ordered ZnS₀.₇₅Se₀.₂₅ [I4/mmm, tetragonal] by r2SCAN+SOC → formation energy per atom -0.63 eV/atom
LaOsSi₃ [I4mm, tetragonal], same cell size and shape as LaFeSi₃ by HSE → lowest q = 0 optical phonon frequency ν_opt (minus sign if imaginary) 140.1 cm^-1
B₅P₄Sb [Imm2, orthorhombic] by PET-OMAD-S (machine-learned potential) → formation energy per atom -0.23 eV/atom
NiAsS4 [C2/m] by LDA → density of states within about 0.2 eV of the Fermi energy 0.562 states/eV per atom, arithmetic mean of the Voigt and Reuss shear moduli 21.72 GPa, aggregate Young's modulus Y (VRH) 57.08 GPa, ν (Hill average) 0.314
CdThBr₆ [C2/m, monoclinic] by HSE06+D3(BJ) → calculated energy gap 4.06 eV
MoNiRu [P-6m2, hexagonal], same cell size and shape as MoNiCu by SCAN+rVV10 → calculated energy gap 0.00 eV
Au2Ag8InSb [C2/m] by HSE (remark: doubtful) → density of states within about 0.4 eV of the Fermi energy 0.213 states/eV per atom
TiV3 [Fm-3m] by LDA → atomic volume 13.3 Å^3/atom
In₂GaAl₃As₄Sb₂ [Cm, monoclinic] by GGA-PBEsol → atomic volume 26.5 Å^3/atom
HfRh₂Ga [I4/mmm, tetragonal] by GGA-PBEsol (remark: doubtful) → basal-plane Drude plasma energy ħω_p 1.918 eV
W₂MoPt [P4/mmm, tetragonal] by r²SCAN → atomic volume 15.5 Å^3/atom
GaSBr [C2/m] by BEEF-vdW → atomic volume 30.6 Å^3/atom
B₃GaP₄ [P3m1, trigonal] by GGA-PBEsol → formation energy per atom -0.23 eV/atom
Ge₇STe₆ [R-3m, rhombohedral] by r²SCAN → density 6.065 g/cm3, average nearest-neighbor distance 2.933 Å, cell length a 4.171 Å, lattice parameter c 71.22 Å, Ge-site bond length averaged over the 6 nearest neighbours 2.947 Å
LaAu₃B [Pm-3m, cubic] by MGGAC → density of states within about 0.2 eV of the Fermi energy 0.461 states/eV per atom
NaB₂NbO₆ [R-3, rhombohedral] by GW (G0W0 from HSE06) → calculated energy gap 5.93 eV
YScV₂O₈ [I-4, tetragonal] by LDA+U → effective mass of electrons 2.17 mₑ
Y2ZrP3 [I4/mmm], +1% biaxial strain in the (001) plane, other dimensions held by GGA-PBEsol (remark: without LO-TO splitting) → highest optical phonon frequency at Γ 338 cm^-1
PbSn₂S₂Se [Cmc2₁, orthorhombic] by LDA (remark: doubtful: it includes the strain energy of another functional's geometry) → formation energy per atom -0.47 eV/atom
RbYS₂ [R-3m, rhombohedral], 2 GPa by PET-OMAD-S (machine-learned potential) → directionally averaged lattice thermal conductivity κL at 300 K 5.436 W/m-K, basal-plane (⊥ c) lattice thermal conductivity at T = 300 K 5.984 W/m-K, c-axis κ_lat at 300 K 4.340 W/m-K, average lattice thermal conductivity of the isotopically pure crystal at 300 K 5.498 W/m-K
Sr₂Ag [I4/mcm, tetragonal] by r2SCAN+SOC → density of states within about 0.2 eV of the Fermi energy 0.805 states/eV per atom
BaBS₃ [P1, triclinic] by GGA-PBEsol → arithmetic mean of the Voigt and Reuss shear moduli 12.99 GPa, aggregate Young's modulus Y (VRH) 33.74 GPa, ν (Hill average) 0.298, longitudinal wave velocity of the polycrystalline aggregate 3.696 km/s, transverse acoustic velocity vT in polycrystalline form 1.981 km/s
CaSn [Cmcm, orthorhombic] by LDA → density of states within about 0.2 eV of the Fermi energy 0.526 states/eV per atom, mean Fermi speed 4.083 10⁵ m/s
NaAcSbH [P-6m2, hexagonal], ε_[0001] = +2%, uniaxial by GGA-PBEsol → atomic volume 23.2 Å^3/atom